Calculated properties

We ran rev-vdW-DF2 on CH3CHCH2* on Ru(10-11) and found that its zero-point energy change on adsorption is -0.04 eV, its net Bader charge on the adsorbate is -0.31 e, its work function change on adsorption (one adsorbate per 0.93 nm²) is -0.66 eV and its highest harmonic wavenumber of the adsorbate is 3035 cm-1.
When interstitial F next to interstitial H in CaF2 in Fm-3m (in its lowest form at each charge) is calculated with HSE06 (remark: the supercell may bias an open shell's anisotropy; not checked against measurements), the lowest principal value of the elastic dipole (positive if it expands the crystal) (charge +1, Fermi level at the valence band top) is 5.6 eV, the middle principal value of the elastic dipole (positive if it expands the crystal) (charge +1, Fermi level at the valence band top) is 8.3 eV and the highest principal value of the elastic dipole (positive if it expands the crystal) (charge +1, Fermi level at the valence band top) is 11.0 eV.
When the reaction Ru(tmm)(CO)3 → Ru(tmm)(CO)2* + CO (Ru(tmm)(CO)3 = tricarbonyl(trimethylenemethane)ruthenium) at a full inhibitor layer of CF3COOH (bound by CF3COOH + OH* → C2O2F3* + H2O; 3.4 per nm²) on a-SiO2 (4.1 OH/nm²) (1.45 nm² cell) is calculated with rev-vdW-DF2//r²SCAN+rVV10 (remark: not checked against measurements; an unconfirmed saddle; one patch of a glass that a learned potential made; the slab has a lower form), the transition-state energy (relative to the separated reactants) is 1.82 eV, the activation barrier (from the adsorbed state) is 2.32 eV and the shift of the transition-state energy by the inhibitor (inhibited less uninhibited surface, each at its best site) is 0.73 eV.
When the aqueous conversion of [Zn(NO3)2(H2O)4] (octahedral, singlet, ligand bound by 2 O) to [Zn(NO3)2(H2O)2] (tetrahedral, singlet, ligand bound by 2 O) (balanced by liquid water; ligand, in any protonation state: nitrate) is calculated with ωB97M-V/SMD//B3LYP-D4 with 12 explicit outer waters and a learned potential's vibrations (remark: not checked against measurements; unsure by about 10 kJ/mol), the standard Gibbs energy change at 25 °C is 31.0 kJ/mol.
When zinc-blende Al0.67Sc0.33N doped with 12.5% Ca on the cation sublattice and compensated by 4.17% vacancies on the N sublattice (stress-free, one quasi-random Al26Sc16Ca6N46 cell) is calculated with r²SCAN+rVV10 (remark: not checked against measurements), the energy relative to the wurtzite phase is 155.2 meV per formula unit.
When the point defect V_N in wurtzite AlN (charge +2, spin 1/2, about C3v symmetry, nucleus: Al with 4 N at 1.87 to 1.92 Å, 2.97 Å from the atom with the most spin, mean of 6 alike) is calculated with r²SCAN on HSE06 geometries, the net spin on the atom (in its Voronoi cell) is 0.003 electrons.
When H_O in a-InGaZnO4 (cooling rate 3 K/ps) (charge -1, with H bonded to Zn at 1.75 Å, In at 1.77 Å, Zn at 1.91 Å, and 2.44 Å from the nearest O) is calculated with r2SCAN (remark: a learned potential made the glass; this method's wavenumbers just missed their lab check), the highest harmonic wavenumber of H is 1715 cm-1 and the Bader charge of H is -0.44 e.
When a freestanding HfO2 membrane with (101) faces and 8 cation layers, derived from the centrosymmetric Pbcn polymorph (indexed on a 4.9 × 5.7 × 5.2 Å cell, with 3 H2O taken up on each face per 41 Å² cell) is calculated with r²SCAN+rVV10 (remark: not checked against measurements), the effective coordination number in cation layer 1 (counted from the surface, mean of both faces) is 5.6, the effective coordination number in cation layer 2 (counted from the surface, mean of both faces) is 5.9, the effective coordination number in cation layer 3 (counted from the surface, mean of both faces) is 5.9 and the effective coordination number in cation layer 4 (counted from the surface, mean of both faces) is 5.9.
When a head-to-tail 90° (011) domain wall in Pca2_1 HfO2 containing the La_Hf–V_O defect complex (a twin that exchanges b and c, by the operation (a,c,b), charge +1, defect at (0.5, 0, 0.5) and (0.25, -0.25, 0.75) of the non-polar parent's cell, 3-fold O site, one defect per 74 Å² of wall) is calculated with LDA on r²SCAN+rVV10 geometries (remark: not checked against measurements; the periodic cell distorts the wall's potential step; the wall slides freely from some places; uncorrected for its images' field, which can attract the wall), the binding energy to the wall (positive if they attract) is 0.882 eV.
When a surface Mo atom (bonded to H and 10 Mo; level with the adsorbate-free surface's top heavy atom; one of 4 alike) beside the adsorbed product of the step SiH3* → SiH2* + H* (earlier: SiH4 dissociates at its bond to H) on bare Mo(110) (coverage 0.89 per nm²) is calculated with r²SCAN+rVV10 (remark: the product may have lower forms), the bond length Mo-H is 2.03 Å, the shortest bond length Mo-Mo is 2.66 Å and the longest bond length Mo-Mo is 3.14 Å.
We ran harmonic transition-state theory on rev-vdW-DF2 on the reaction Ru(dmbd)(CO)2* → Ru(CO)2* + dmbd* on Al-terminated RuAl(100) (dmbd: 2,3-dimethylbutadiene) (remark: this method missed its lab check on barriers; the saddle is mainly another motion than the bond's breaking) and found that its log10 of the forward rate constant in s⁻¹ (200 °C) is 4.6, its log10 of the forward rate constant in s⁻¹ (300 °C) is 6.0, its log10 of the forward rate constant in s⁻¹ (400 °C) is 7.0 and its log10 of the backward rate constant in s⁻¹ (300 °C, per site at unit coverages) is -0.8.
We ran HSE06-D3(BJ)//r²SCAN+rVV10 on the reaction C(CH3)3* → H* + CH2C(CH3)2(g) (β-hydride elimination; the group's β H atom goes to a surface Ge atom that is two bonds from its site) at the two atoms of one dimer (Ge-C(CH3)3 and Ge-H) on otherwise unpassivated Si(001)-(2×1) with Ge in the topmost layer (2.36 nm² cell) (remark: not checked against measurements; a state with two lone dangling bonds may have a lower, spin-polarized form) and found that its reaction energy (to the adsorbed products, before desorption) is 0.94 eV.
We ran r²SCAN-D4//ωB97X-D3(BJ) on the gas-phase dissociative ionization e⁻ + N2 → N⁺ + N + 2 e⁻ (parent molecule: nitrogen) and found that its thermochemical threshold energy at 0 K is 24.17 eV.
We ran r2SCAN on Ga on Si's site next to interstitial H in diamond cubic Si in Fd-3m (charge 0, Cs symmetry, local vibrational mode: the highest of 2, mainly a stretch of Si-H) (remark: rough, as the stretch pulls hard on its neighbours) and found that its isotope shift of the harmonic wavenumber (D in place of the defect's H) is -649.8 cm-1 and its harmonic H/D wavenumber ratio (D in place of the defect's H) is 1.401.
When Lu,Ta-codoped polar orthorhombic Hf0.5Zr0.5O2 (Pca2₁) with 12.5% Lu and 12.5% Ta on the cation sites (stress-free, one quasi-random Hf12Zr12Lu4Ta4O64 cell, uniform polarization reversal with the polar and spacer layers swapping roles) is calculated with r2SCAN (remark: not checked against measurements; another path to the same state is lower), the switching barrier is 47.6 meV per formula unit.
We ran r²SCAN+rVV10 on the reaction RuO4 → RuO3* + O* at a full inhibitor layer of ethanol (bound by EtOH → C2H5O* + ½ H2; 4.7 per nm²), less one molecule per cell, on Cu (111), bare (1.48 nm² cell) (remark: an unconfirmed saddle; the inhibitors move aside, over an unknown barrier) and found that its reacting Ru-O distance at the transition state is 2.07 Å, its reacting Ru-Cu distance at the transition state is 2.60 Å and its reacting O-Cu distance at the transition state is 2.40 Å.
When gaseous Ru(PF3)3 (name: tris(trifluorophosphine)ruthenium) is calculated with ωB97M-V//ωB97X-D3(BJ) (remark: a ground state's spin is unsure), the change in the cation's energy on relaxing from the neutral's geometry is -1.24 eV and the change in the anion's energy on relaxing from the neutral's geometry is -0.67 eV.
When the point defect C_O in beta-Ga2O3 (charge +1, spin 1/2, on the O site with 3 Ga at a mean 1.87 Å, about Cs symmetry, nucleus: Ga with 5 O at 1.91 to 2.10 Å and 1 C at 2.27 Å, 2.27 Å from the atom with the most spin) is calculated with HSE06 (remark: this charge is never the stable one; the sign means little, as η is near 1), the quadrupole coupling eQVzz/h of ⁶⁹Ga is 11.7 MHz and the field-gradient asymmetry η is 1.
When the point defect Ta_i in HfZrO4 in Cmmm is calculated with G0W0 from r²SCAN + r²SCAN relaxation energies (remark: a lower state may be missing; spin-orbit coupling matters here, and is left out; less sure for a partly filled d or f shell; the carriers may be the host's own; a charge may not be stable; the host's gap may be too narrow; not converged with the cell's size; not checked against measurements), the transition level above valence band (-1/-2) is 5.07 eV and the transition level above valence band (-2/-3) is 5.19 eV.
We ran r²SCAN+rVV10 on tetragonal (P42/nmc) ZrO2 (clamped to the polar phase's (111) plane at +3% biaxial strain, in its own lowest orientation) (remark: not checked against measurements; the tetragonal cell is distorted, and is tetragonal only on average; the atoms moved further after the cell was relaxed, which leaves some stress) and found that its mean optical permittivity is 4.98.
We ran r²SCAN+rVV10 on a single Ru adatom on Ta(110) with Pd in a quarter of its top layer (remark: not checked against measurements; the added element's arrangement is assumed) and found that its hopping diffusion barrier in the easiest direction is 1.111 eV and its barrier for exchange with a surface atom is 0.856 eV.
We ran PBEsol on the point defect In_i in β-Si3N4 (in the lowest form on its migration path) (remark: not checked against measurements) and found that its relaxation volume (charge +1, Fermi level at the valence band top) is 7.0 Å³ and its relaxation volume (charge +1, Fermi level at the conduction band bottom) is 9.1 Å³.
We ran r²SCAN+rVV10 on an R-stacked bilayer of trigonal prismatic WS2 with the top-layer anions directly above the bottom-layer metal atoms (sites lettered from the bottom, anions in capitals, doped by two symmetric gates, carriers at 300 K, atoms held fixed) (remark: not checked against measurements) and found that its share of the carriers on layer 1 from the bottom with 0.3×10¹³ electrons per cm² is 0.74, its share of the carriers on layer 2 from the bottom with 0.3×10¹³ electrons per cm² is 0.26, its share of the carriers on layer 1 from the bottom with 1×10¹³ electrons per cm² is 0.63, its share of the carriers on layer 2 from the bottom with 1×10¹³ electrons per cm² is 0.37, its share of the carriers on layer 1 from the bottom with 3×10¹³ electrons per cm² is 0.56 and its share of the carriers on layer 2 from the bottom with 3×10¹³ electrons per cm² is 0.44.
When zinc-blende SiC (3C, F-43m) with 3.12% B substitution on the Si sublattice (1.5×10²¹ dopants/cm³) (periodic array of neutral dopants, at the undoped r2SCAN lattice, no spin-orbit coupling) is calculated with HSE06 on r²SCAN geometries (remark: not checked against measurements), the Fermi level below the valence band edge (undoped host with as many holes in rigid bands) is 0.164 eV and the density of states at the Fermi level (undoped host with as many holes in rigid bands) is 1.3e+22 per eV per cm³.